Relaxed structures from a DFT study of interstitial As in GaAlSb2 (P-4m2)

They can include metastable forms and reference structures, such as a clean host or a free molecule. Learned potentials proposed many of the starting structures, and made any amorphous part.

A periodic cell (Al12AsGa12Sb24, net moment 1 μB), relaxed in DD-RSH-CAM:
49
Lattice="-4.3383 -8.6766 -6.1288 4.3383 -8.6766 6.1288 -8.6766 4.3383 6.1288" pbc="T T T"
As -4.332 -9.548 -4.074
Al -2.225 -10.657 -3.117
Al -6.49 -6.449 -3.106
Sb -2.212 -4.344 -1.661
Sb -2.17 -12.886 -1.585
Sb -6.479 -4.28 -1.584
Sb -6.56 -8.566 -1.493
Sb -2.148 -8.572 -1.514
Ga -4.357 -12.946 -0.059
Ga -8.652 -4.288 -0.064
Ga -8.719 -8.628 0.03
Ga -4.346 -8.618 -0.022
Ga -4.307 -4.323 -0.041
Sb -0.017 -15.067 1.429
Sb -4.342 -10.792 1.496
Sb 0.007 -10.832 1.521
Sb -0.019 -6.663 1.455
Sb -4.354 -6.462 1.508
Sb -8.74 -6.43 1.491
Sb -8.649 -2.134 1.475
Sb -4.235 -2.142 1.45
Sb 0.002 -3.535 1.964
Al -6.521 -10.788 3.008
Al -2.178 -10.774 3.036
Al -6.541 -6.467 3.015
Al -2.172 -6.418 3.028
Al 2.117 -6.42 3.045
Al -10.86 -2.157 2.955
Al -6.424 -2.177 2.955
Al -2.119 -2.019 3.06
Sb -6.41 0.002 4.439
Sb -6.471 -12.975 4.507
Sb -6.513 -8.631 4.545
Sb -2.167 -8.594 4.549
Sb 2.146 -8.612 4.539
Sb -6.485 -4.308 4.538
Sb -2.23 -4.243 4.579
Ga -8.641 -0.301 5.765
Ga -8.662 -12.878 5.975
Ga -8.676 -8.571 6.075
Ga -4.341 -8.642 6.078
Ga -0.005 -8.624 6.096
Ga -8.641 -4.437 6.061
Ga -4.365 -4.311 6.142
Sb -4.346 -6.496 7.635
Sb 0.026 -6.437 7.596
Sb -4.389 -2.133 7.656
Al -2.151 -6.463 9.112
Al -6.496 -6.459 9.169

A periodic cell (Al12AsGa12Sb24, charge -1), relaxed in DD-RSH-CAM:
49
Lattice="-4.3383 -8.6766 -6.1288 4.3383 -8.6766 6.1288 -8.6766 4.3383 6.1288" pbc="T T T"
As -4.368 -7.881 -4.069
Al -2.278 -10.792 -3.075
Al -6.411 -6.663 -3.139
Al -2.343 -6.568 -3.142
Sb -2.27 -12.994 -1.635
Sb -6.6 -8.743 -1.465
Sb -2.177 -8.664 -1.493
Sb -6.573 -4.482 -1.531
Sb -2.129 -4.425 -1.521
Ga -4.344 -4.359 -0.061
Ga -4.375 -8.726 0.002
Ga -0.02 -4.429 0.025
Ga -8.691 -4.369 0.05
Sb -4.322 -10.897 1.529
Sb -0.005 -10.713 1.469
Sb -4.34 -6.513 1.485
Sb -0.079 -2.294 1.502
Sb -8.795 -2.193 1.545
Sb -4.391 -2.233 1.531
Sb -8.752 -6.545 1.569
Sb -0.011 -6.527 1.574
Sb -0.014 -13.835 1.926
Al 2.145 -10.954 3.042
Al -6.506 -10.903 3.033
Al -6.506 -6.474 2.987
Al -6.578 -2.179 3.045
Al -2.143 -10.972 3.061
Al -2.21 -6.581 3.078
Al 2.151 -6.566 3.094
Al -2.219 -2.212 3.086
Sb -6.436 -8.663 4.449
Sb 2.098 -8.77 4.55
Sb -6.501 -13.049 4.583
Sb -2.194 -8.776 4.58
Sb -2.187 -4.401 4.595
Sb -6.519 -4.346 4.572
Sb -6.532 -0.037 4.606
Ga -8.683 -8.396 5.761
Ga -8.737 4.166 6
Ga -4.364 -8.721 6.128
Ga -0.034 -8.748 6.132
Ga -4.358 -4.395 6.126
Ga -0.013 -4.392 6.146
Ga -8.685 -4.24 6.106
Ga -4.398 -0.061 6.201
Sb 0.047 -6.579 7.644
Sb -4.334 -6.559 7.665
Sb -4.375 -2.247 7.689
Al -2.132 -6.55 9.19

A periodic cell (Al12AsGa12Sb24, charge -3), relaxed in DD-RSH-CAM with forces of up to 0.13 eV/Å left:
49
Lattice="-4.3383 -8.6766 -6.1288 4.3383 -8.6766 6.1288 -8.6766 4.3383 6.1288" pbc="T T T"
Ga -4.371 -8.704 -5.939
As -4.322 -8.643 -3.463
Al -2.554 -6.755 -3.289
Al -2.607 -10.56 -3.182
Al -6.156 -6.683 -3.18
Sb -2.243 -4.566 -1.759
Sb -2.282 -12.765 -1.666
Sb -6.442 -4.472 -1.583
Sb -6.647 -8.666 -1.355
Sb -1.974 -8.633 -1.358
Ga -4.259 -4.312 -0.051
Ga -4.3 -8.671 0.006
Ga -8.606 -4.389 -0.002
Ga -4.296 -13.043 0.067
Ga -8.782 -8.66 0.21
Ga 0.111 -8.667 0.214
Sb -0.063 -14.701 0.996
Sb -0.119 -2.659 1.111
Sb -4.332 -6.452 1.525
Sb -4.332 -10.849 1.594
Sb -8.782 -2.237 1.575
Sb -4.243 -2.213 1.584
Sb 0.08 -10.794 1.663
Sb 0.051 -6.553 1.688
Sb -8.859 -6.444 1.673
Al -6.527 -6.41 3.012
Al -6.494 -2.227 3.012
Al -1.913 -2.026 3.006
Al -2.149 -10.896 3.128
Al -2.194 -6.472 3.132
Al -6.507 -10.861 3.154
Al 2.187 -6.459 3.258
Sb -6.449 -8.573 4.516
Sb -2.178 -8.687 4.645
Sb -2.106 -4.246 4.595
Sb -6.474 -0.097 4.577
Sb -6.533 -13.03 4.702
Sb 2.174 -8.699 4.706
Sb -6.481 -4.325 4.658
Ga -8.721 -8.176 5.831
Ga -8.767 -0.471 5.863
Ga -4.36 -8.715 6.191
Ga -0.018 -8.695 6.225
Ga -4.271 -4.321 6.153
Sb -4.273 -6.512 7.701
Sb 0.121 -6.532 7.764
Sb -4.375 -2.202 7.785
Al -6.418 -6.549 9.298
Al -2.103 -6.52 9.268

A periodic cell (Al12AsGa12Sb24, charge -2, net moment 1 μB), relaxed in DD-RSH-CAM with forces of up to 0.22 eV/Å left:
49
Lattice="-4.3383 -8.6766 -6.1288 4.3383 -8.6766 6.1288 -8.6766 4.3383 6.1288" pbc="T T T"
As -3.77 -8.709 -3.733
Al -2.37 -10.668 -3.196
Al -2.377 -6.705 -3.232
Al -6.402 -6.472 -3.168
Sb -2.24 -4.543 -1.651
Sb -2.25 -12.808 -1.583
Sb -6.391 -8.681 -1.621
Sb -6.53 -4.377 -1.522
Sb -1.905 -8.663 -1.325
Ga -4.347 -13 0.048
Ga -8.581 -8.664 -0.028
Ga -4.22 -8.681 -0.008
Ga -4.328 -4.364 -0.019
Ga -8.693 -4.349 0.02
Ga 0.001 -0.094 0.082
Ga 0.137 -8.619 0.27
Sb -0.143 -14.792 1.177
Sb -0.187 -2.648 1.294
Sb -4.362 -6.502 1.546
Sb -4.363 -2.214 1.535
Sb -4.362 -10.827 1.586
Sb -8.748 -6.513 1.551
Sb -8.756 -2.185 1.557
Sb 0.064 -10.738 1.716
Sb 0.073 -6.512 1.735
Al -2.14 -2.247 3.009
Al -2.188 -10.852 3.124
Al -6.54 -10.832 3.118
Al -6.544 -6.458 3.06
Al -2.203 -6.494 3.121
Al -6.541 -2.203 3.051
Al 2.224 -10.896 3.222
Al 2.249 -6.423 3.232
Sb -6.537 -13.016 4.617
Sb -2.199 -8.673 4.647
Sb -6.535 -8.613 4.588
Sb -6.467 -0.055 4.582
Sb 2.187 -8.668 4.688
Sb -6.516 -4.328 4.658
Sb -2.199 -4.33 4.656
Ga -8.732 -0.405 5.944
Ga -8.752 -8.236 6.02
Ga -4.388 -8.684 6.172
Ga -0.016 -8.683 6.182
Ga -4.354 -4.341 6.197
Sb -4.361 -6.523 7.718
Sb -0.007 -6.507 7.701
Sb -4.354 -2.137 7.689
Al -2.179 -6.519 9.232

A periodic cell (Al12AsGa12Sb24, charge +1), relaxed in HSE06 with forces of up to 0.12 eV/Å left:
49
Lattice="-4.3383 -8.6766 -6.1288 4.3383 -8.6766 6.1288 -8.6766 4.3383 6.1288" pbc="T T T"
Al -6.637 -6.402 -2.938
Sb -2.183 -8.749 -1.57
Sb -2.128 -4.411 -1.613
Sb -2.154 -13.072 -1.474
Sb -6.455 -8.638 -1.535
Sb -6.362 -4.242 -1.489
Ga -8.618 -8.71 -0.001
Ga -4.306 -8.704 0.021
Ga -4.206 -4.353 0.007
Ga -8.457 -4.338 0.027
Ga -0.523 -16.723 0.08
As -11.536 -4.748 0.727
Sb 0.031 -10.718 1.524
Sb -8.612 -6.547 1.511
Sb -4.298 -6.518 1.513
Sb -0.011 -6.521 1.481
Sb -8.691 -2.177 1.516
Sb -4.3 -2.178 1.497
Sb -4.348 -10.871 1.558
Sb 0.1 -2.495 1.55
Sb -0.161 -14.769 1.714
Al -2.144 -10.807 3.049
Al -10.896 -2.268 2.992
Al -6.486 -2.233 3.017
Al -2.137 -2.083 3.021
Al -6.536 -10.876 3.105
Al -10.762 -6.629 3.094
Al -6.46 -6.562 3.055
Al -2.152 -6.481 3.058
Sb -6.174 -13.179 4.449
Sb 2.029 -8.678 4.476
Sb -2.137 -4.283 4.548
Sb -6.518 -8.707 4.62
Sb -2.201 -8.653 4.58
Sb -6.478 -4.38 4.559
Sb -6.423 -0.088 4.561
Ga -8.63 -0.144 5.973
Ga -4.345 -8.696 6.123
Ga -0.057 -8.701 6.106
Ga -8.679 -8.488 6.121
Ga -8.661 -4.303 6.059
Ga -4.311 -4.326 6.085
Ga -0.01 -4.333 6.135
Sb -4.314 -6.509 7.603
Sb 0.017 -6.535 7.606
Sb -4.329 -2.195 7.654
Al -2.141 -6.667 9.098
Al -6.527 -2.133 9.14
Al -6.454 -6.563 9.152

A periodic cell (Al12AsGa12Sb24, net moment 1 μB), relaxed in DD-RSH-CAM:
49
Lattice="-4.3383 -8.6766 -6.1288 4.3383 -8.6766 6.1288 -8.6766 4.3383 6.1288" pbc="T T T"
Al -6.325 -6.547 -3.065
Al -2.167 -10.775 -2.962
As -5.233 -8.659 -2.08
Sb -2.213 -4.369 -1.556
Sb -2.124 -12.985 -1.509
Sb -6.488 -4.407 -1.519
Sb -2.006 -8.64 -1.411
Ga -4.285 -13.004 0.027
Ga -4.336 -4.357 -0.002
Ga -12.979 -4.339 0.013
Ga -8.651 -4.347 0.017
Ga -4.18 -8.65 0.133
Ga -0.148 -4.392 0.066
Sb 0.127 -15.137 1.467
Sb 0.083 -2.197 1.504
Sb -4.302 -10.853 1.581
Sb 0.053 -10.845 1.582
Sb -4.296 -6.473 1.593
Sb 0.027 -6.524 1.62
Sb -8.606 -2.19 1.559
Sb -4.261 -2.224 1.572
Sb -8.676 -6.428 1.664
Al -2.124 -10.872 3.116
Al -6.456 -10.843 3.126
Al -6.451 -6.489 3.114
Al -2.138 -6.491 3.145
Al -10.777 -2.205 3.09
Al -6.438 -2.154 3.11
Al -2.028 -2.125 3.081
Al 2.169 -6.518 3.176
Sb -3.528 -0.008 4.15
Sb -6.474 -13.037 4.61
Sb -6.435 -8.656 4.612
Sb -2.126 -8.691 4.644
Sb 2.173 -8.699 4.65
Sb -6.417 -4.319 4.63
Sb -2.108 -4.27 4.636
Sb -6.691 -0.022 4.69
Ga -8.611 -8.619 6.118
Ga -4.292 -8.678 6.184
Ga 0.031 -8.698 6.21
Ga -8.533 -4.331 6.218
Ga -4.273 -4.328 6.168
Ga -4.645 0.003 6.482
Sb -4.272 -6.499 7.7
Sb 0.098 -6.493 7.699
Sb -4.333 -2.233 7.801
Al -2.101 -6.551 9.241
Al -6.451 -6.512 9.233

A periodic cell (Al12AsGa12Sb24, atomic moments summing to 0.5 μB), relaxed in r2SCAN+rVV10:
49
Lattice="-4.3383 -8.6766 -6.1288 4.3383 -8.6766 6.1288 -8.6766 4.3383 6.1288" pbc="T T T"
Al -6.327 -6.562 -3.058
Al -2.169 -10.776 -2.966
As -5.225 -8.658 -2.049
Sb -2.126 -12.983 -1.499
Sb -6.487 -4.415 -1.508
Sb -2.214 -4.367 -1.545
Sb -1.988 -8.644 -1.401
Ga -4.281 -13.003 0.031
Ga -8.652 -4.351 0.013
Ga -4.334 -4.354 -0.003
Ga -12.98 -4.34 0.018
Ga -4.155 -8.646 0.137
Ga -0.147 -4.387 0.062
Sb 0.123 -15.136 1.458
Sb -8.613 -2.191 1.539
Sb 0.071 -2.2 1.496
Sb -4.3 -10.851 1.57
Sb 0.049 -10.846 1.568
Sb -4.299 -6.469 1.582
Sb 0.029 -6.52 1.606
Sb -4.263 -2.226 1.561
Sb -8.678 -6.43 1.651
Al -2.125 -10.877 3.118
Al -6.457 -10.841 3.123
Al -6.454 -6.494 3.114
Al -2.138 -6.487 3.143
Al -10.776 -2.205 3.089
Al -6.449 -2.16 3.104
Al -2.034 -2.11 3.094
Al 2.166 -6.519 3.179
Sb -3.521 -0.003 4.18
Sb -6.477 -13.035 4.62
Sb -6.435 -8.659 4.626
Sb -6.41 -4.321 4.638
Sb -2.104 -4.267 4.65
Sb -2.121 -8.69 4.651
Sb 2.178 -8.703 4.659
Sb -6.699 -0.024 4.694
Ga -8.613 -8.622 6.116
Ga -4.287 -8.676 6.177
Ga 0.035 -8.702 6.207
Ga -8.521 -4.331 6.219
Ga -4.269 -4.324 6.168
Ga -4.66 0.003 6.483
Sb -4.276 -6.498 7.684
Sb 0.094 -6.495 7.686
Sb -4.338 -2.23 7.79
Al -6.456 -6.513 9.229
Al -2.109 -6.547 9.238
